Simulation summary

Crystal & Case & Method & Remark & 0 K thermochemical limit for the reaction [eV] \\
\hline
gas-phase dissociative ionization e⁻ + Se(NHMe)2 → Se(NHMe)⁺ + NHMe + 2 e⁻ & - & B2GP-PLYP-D3(BJ)//ωB97X-D3(BJ) & not checked against measurements & 10.08 \\
gas-phase dissociative electron attachment e⁻ + SiH3(Me-amd) → SiH3 + Me-amd⁻ & Me-amd: N,N'-dimethylacetamidinato & PBE0-D3(BJ)//ωB97X-D3(BJ) & not checked against measurements & 2.15 \\
gas-phase dissociative electron attachment e⁻ + Hf(OMe)3 → Hf(OMe)2⁻ + OCH3 & - & B2GP-PLYP-D3(BJ)//ωB97X-D3(BJ) & not checked against measurements & 4.78 \\
ionizing collision of an electron with a free CoCl2Br molecule producing CoClBr + Cl⁺ + 2e & - & PBE0-D3(BJ)//ωB97X-D3(BJ) & not checked against measurements & 14.95 \\
gas-phase dissociative electron attachment e⁻ + PH2(tBu) → PH2⁻ + tBu & - & PBE0-D3(BJ)//ωB97X-D3(BJ) & not checked against measurements & 1.46 \\
ionizing collision of an electron with a free CH3Br molecule producing CH3 + Br⁺ + 2e & - & ωB97M-V//ωB97X-D3(BJ) & - & 14.61 \\
gas-phase DEA pathway from AcOH to the fragment anion OH⁻ and its neutral counterpart CH3CO & parent molecule: acetic acid & CCSD(T)//ωB97X-D3(BJ) & not checked against measurements & 2.85 \\
gas-phase EI fragmentation AsCl2Br + e⁻ → [AsClBr]⁺ + Cl + 2e⁻ & - & r2SCAN-D4//ωB97X-D3(BJ) & not checked against measurements & 11.67 \\
the gas-phase dissociative ionization e⁻ + CF3Cl → CF3⁺ + Cl + 2 e⁻ & - & CCSD(T)//ωB97X-D3(BJ) & - & 12.71 \\
dissociative electron capture by gaseous GeF2(OH) to form the GeF2⁻ anion and neutral OH & - & ωB97M-V//ωB97X-D3(BJ) & not checked against measurements & 1.12 \\
gas-phase dissociative electron attachment e⁻ + isoprene → CH2CHCCH2⁻ + CH3 & parent molecule: 2-methyl-1,3-butadiene & PBE0-D3(BJ)//ωB97X-D3(BJ) & not checked against measurements & 3.15 \\
the gas-phase dissociative electron attachment e⁻ + GaH2(PH3) → GaH(PH3) + H⁻ & - & CCSD(T)//ωB97X-D3(BJ) & not checked against measurements & 1.19 \\
gas-phase ion-pair formation e⁻ + InCl(OiPr) → In(OiPr)⁺ + Cl⁻ + e⁻ & - & ωB97M-V//ωB97X-D3(BJ) & not checked against measurements & 6.66 \\
gas-phase dissociative ionization e⁻ + Si(nPr)(OMe)3 → Si(nPr)(OMe)2⁺ + OCH3 + 2 e⁻ & - & B2GP-PLYP-D3(BJ)//ωB97X-D3(BJ) & not checked against measurements & 10.93 \\
gas-phase EI fragmentation Nb(O)H + e⁻ → [NbO]⁺ + H + 2e⁻ & - & PBE0-D3(BJ)//ωB97X-D3(BJ) & not checked against measurements & 9.84 \\
gas-phase dissociative electron attachment e⁻ + MgH(OEt) → Mg(OEt)⁻ + H & - & PBE0-D3(BJ)//ωB97X-D3(BJ) & not checked against measurements & 1.60 \\